When Pb₂MgSe₂Te (P3̄m1, trigonal) is calculated with DFT (LDA), the effective mass of electrons is 0.20 m0.
We ran PET-MAD-S 1.6 (machine-learned potential) on ordered Sn₀.₄₃₇₅Ge₀.₁₈₇₅Si₀.₃₇₅ (Pm, monoclinic) (+3% biaxial strain in the (010) plane) and found that its elastic strain energy is 15.86 meV atom⁻¹ and its mean in-plane stress (negative in compression) is 3.058 GPa.
We ran DFT (LDA) on ScYO3 (P3m1) and found that its volume per atom is 11.8 Å³ per atom.
When WMoC (P3m1) is calculated with revPBE (remark: doubtful: it includes the strain energy of another functional's geometry), the E_form is -0.06 eV atom⁻¹.